Calculated properties

low-pressure Mg3BN3, Cu-for-B substitution, sublattice concentration 1/6 / HSE06 / unit-cell edge length a: 3.542 Å / c lattice constant: 16.21 Å / ⟨dNN⟩ (dopant site, 2-fold coordination): 1.729 Å / ΔV_atom/V_atom: 1.657 %
Ba2CaMgCd2P2As2 (Cm) / r2SCAN / average volume per atom: 26.4 A^3/atom
MnIr2Al4, (0001) film, about 13 Å thick (on the ordered crystal's own axes) / r2SCAN+SOC / E_vac − EF: 4.18 eV
yttrium iron carbide (Y2FeC2) (#12), (001) surface plane, 5.6 Å thick layer / PBEsol / total magnetic moment per atom: 0.19 μB per atom